DFT results

| compound | case | theory | remark | result |
|---|---|---|---|---|
| Si(100)-(2×1), with one H on each dimer atom | band of the umbrella of CH3 bonded to O (2 modes per cell) at the reacting site after the step Si-H* + SiPh(OMe)3 → Si-SiPh(OMe)2* + MeOH, 1.2 nm² cell | r2SCAN+rVV10 | not checked against measurements; the product may have lower forms | infrared intensity (per cell, field normal to the surface) 0.2 km/mol |
| (101) surface of α-cristobalite SiO2 with 4.9 Q³ silanols/nm² | band of the rock of CH3 bonded to Si (the 3rd highest in wavenumber of 3 such; one mode per cell) at the reacting site before the step O-SiMe3* + Al2Me6 → O-Al2Me5* + SiMe4 (earlier: SiMe3(NMe2) binds at O-H and loses NMe2 as HNMe2), lateral cell size 1.6 nm² | rev-vdW-DF2 | not checked against measurements | infrared intensity (per cell, field normal to the surface) 0.0 km/mol |
| amorphous InGaZnO4 surface model (OH coverage = 6.9 nm⁻²) | band of the Ga-O stretch of OH bonded to Ga and Mo (one mode per cell) at the reacting site before the step O-MoO2Cl* + H2O → O-MoO2(OH)* + HCl (earlier: MoO2Cl2 binds at O-H and loses Cl as HCl), lateral cell size 1.2 nm² | PBEsol | not checked against measurements; one small patch, and a learned potential made the glass; rough, from few k-points | infrared intensity (per cell, summed over both in-plane directions) 100 km/mol |
| hydroxylated m-HfO2(-111) with 2.3 terminal and 2.3 bridging OH groups per nm² | band of the antisymmetric deformation of CH3 bonded to Al and Hf (the lower in wavenumber of 2 such; one mode per cell) at the reacting site after the step O-H* + AlMe3 → O-AlMe2* + CH4, lateral cell size 1.3 nm² | rev-vdW-DF2 | not checked against measurements; the product may have lower forms | infrared intensity (per cell, field normal to the surface) 0.0 km/mol |
| bare (0001) surface of β-Si3N4 | band of the C-C stretch of CH3 bonded to C (mixed with the N-C stretch of CH2 bonded to C and N; the 3rd highest in wavenumber of 3 such; one mode per cell) at the reacting site after the step Hf(NEtMe)4 → Hf(NEtMe)3* + NEtMe*, lateral cell size 1.5 nm² | PBEsol | not checked against measurements; the product may have lower forms; rough, from few k-points | infrared intensity (per cell, summed over both in-plane directions) 69 km/mol |